Calculated properties

compound  space group  case  theory  remark  result  observed
Hf3Rh2In3  P-62m  Ir dopant on a Rh site (IrRh), 1 in 6  AM05  -  near-Fermi-level density of states (DOS, window half-width ≈ 0.4 eV) 0.479 states/eV per atom  -
TaMoC2  P3  Nb dopant on a Ta site (NbTa) (site 1 of 3), 1 in 9  DFT (r2SCAN)  -  ΔE_sub 0.09 eV  -
(10-10)-oriented HfPd3Al2 surface  P-3m1  11.5 Å film  hybrid DFT (HSE06)  -  calculated VBM–CBM gap 0.00 eV  -
La6Te3SeS2  C2/m  -  DFT (r2SCAN)  -  formation energy from the elements -2.12 eV/atom  -
1T-TiSe2  P-3m1  -  DFT (LDA)  -  near-Fermi-level density of states (DOS, window half-width ≈ 0.4 eV) 0.395 states/eV per atom  -
BaWN3  P1  -  hybrid DFT (HSE06)  -  calculated width of the largest electronic gap close to EF 1.805 eV; calculated energy gap between occupied and unoccupied states 1.805 eV  -
(110)-oriented PbHfO3 surface  C2/m  11.2 Å film  r2SCAN+rVV10  -  electron affinity χ 2.28 eV  -
(001)-oriented CoPd2 surface  Immm  16.2 Å film  EAM (force field)  -  surface energy per unit area 1.88 J m-2  -
HfSe3  P2_1/m  -  r2SCAN+rVV10  -  calculated VBM–CBM gap 0.52 eV  optical gap 1.02 eV (ZrSe3 type, diffuse reflectance spectroscopy)
TiSnS2Se2  P3m1  P substituting for Se (site 3 of 4), 1 in 16  DFT (r2SCAN)  doubtful: it includes the strain energy of another functional's geometry  ΔE_sub 1.66 eV  -
(110)-oriented MgScIrNi surface  F-43m  4.4 Å film  DFT (r2SCAN)  -  nearest-neighbor distance averaged over all atoms 2.523 angstrom; film thickness t from the outermost nuclear positions 2.569 angstrom; minimum nearest-neighbour distance 2.454 angstrom  -
MgInAl  I4mm  neutral Al vacancy (VAl), 27-atom cell, from the pure elements  PET-OMAD-S (machine-learned potential)  -  formation energy E_f 0.07 eV  -